First-principles data

[PET-OMAD-S (machine-learned potential)] rhombohedral Sr3CdC4N8 in R-3m: GH = 17.50 GPa, polycrystalline Young's modulus (Hill) = 48.20 GPa, C11 = 87.42 GPa, C12 = 37.62 GPa, C13 = 53.57 GPa, C33 = 156.9 GPa
[MACE-MPA-0 (machine-learned potential)] monoclinic K2AcScSe4 in P2/m: GH = 19.86 GPa, polycrystalline Young's modulus (Hill) = 49.69 GPa, Poisson's ratio (Hill) = 0.251, longitudinal sound velocity vl (polycrystalline) = 3.666 km s⁻¹, speed of sound (shear waves, polycrystal) = 2.114 km s⁻¹, elastic Debye temperature θD = 222.2 K
[MACE-MPA-0 (machine-learned potential)] monoclinic TaWCN in Pm: GH = 141.1 GPa, polycrystalline Young's modulus (Hill) = 373.9 GPa, Poisson's ratio (Hill) = 0.326, longitudinal sound velocity vl (polycrystalline) = 5.971 km s⁻¹, speed of sound (shear waves, polycrystal) = 3.037 km s⁻¹, elastic Debye temperature θD = 461.1 K
[PET-OMAD-S (machine-learned potential)] tetragonal TiRuAl6 in P4/mmm: GH = 51.61 GPa, polycrystalline Young's modulus (Hill) = 134.5 GPa, C11 = 173.6 GPa, C12 = 65.09 GPa, C13 = 102.3 GPa, C33 = 135.4 GPa
[PET-OMat-S (machine-learned potential)] triclinic MgGa2SeS2Te in P1: GH = 19.07 GPa, polycrystalline Young's modulus (Hill) = 48.10 GPa, highest Γ-point phonon frequency of the simulation cell = 317.0 cm^-1, formation energy referenced to the P1 phases of MgGa2Se3Te and MgGa2S3Te = 1.279 meV/atom, Poisson's ratio (Hill) = 0.261, longitudinal sound velocity vl (polycrystalline) = 3.878 km s⁻¹
[PET-OMAD-S (machine-learned potential)] tetragonal ZnIn2Se4 in P-42m: GH = 19.14 GPa, polycrystalline Young's modulus (Hill) = 49.11 GPa, C11 = 52.99 GPa, C12 = 29.32 GPa, C13 = 30.73 GPa, C33 = 51.65 GPa
[PET-OMat-S (machine-learned potential)] monoclinic Y6AlCr2N3 in C2/m (remark: not the ground state): GH = 39.12 GPa, polycrystalline Young's modulus (Hill) = 99.43 GPa, highest Γ-point phonon frequency of the simulation cell = 426.4 cm^-1, formation energy referenced to the R-3m phases of Y2CrN and Y2AlN = 1.279 meV/atom, Poisson's ratio (Hill) = 0.271, longitudinal sound velocity vl (polycrystalline) = 5.045 km s⁻¹
[MACE-MPA-0 (machine-learned potential)] tetragonal YNiZnSi2 in I-4m2: GH = 69.55 GPa, polycrystalline Young's modulus (Hill) = 174.0 GPa, C11 = 208.7 GPa, C12 = 50.58 GPa, C13 = 78.51 GPa, C33 = 217.7 GPa